Simulation summary

r2SCAN+rVV10 predicts that silicon (111), monolayer hydrogen-terminated (one H per top Si atom), after 0.9 H per nm² are replaced by chlorine (simulation cell with a 1.15 nm² cross-section parallel to the surface) (remark: from a provisional projection) has a ⟨ICOHP⟩ of intact Si–Si back bonds, before modification, surface Si sites taking up 1 added Cl of -5.55 eV and an average back-bond ICOHP to Si after surface modification (unbroken bonds, surface Si with 1 added Cl) of -5.57 eV.